[r²SCAN] zinc-blende indium bismuthide: a-axis length = 6.758 Å, theoretical density = 6.968 g/cm³, avg. NN distance rNN = 2.926 Å, mean Bi–neighbor distance (4 nearest neighbors) = 2.926 Å
[r²SCAN] tetragonal VMnGa (No. 107), -1.5% axial strain in the [001] direction: a-axis length = 2.980 Å, c = 8.392 Å, theoretical density = 7.825 g/cm³, avg. NN distance rNN = 2.460 Å, shortest Ga nearest-neighbour distance = 2.575 Å, largest Ga–ligand distance in the first coordination shell = 2.980 Å
[r²SCAN] rhombohedral SrIrCuZn (No. 160): a-axis length = 4.321 Å, c = 15.75 Å, theoretical density = 7.995 g/cm³, avg. NN distance rNN = 2.608 Å, shortest Sr nearest-neighbour distance = 2.897 Å, largest Sr–ligand distance in the first coordination shell = 3.743 Å
[r²SCAN] tetragonal BaMgTiSe4 (No. 125): a-axis length = 8.260 Å, c = 6.486 Å, theoretical density = 3.943 g/cm³, avg. NN distance rNN = 2.573 Å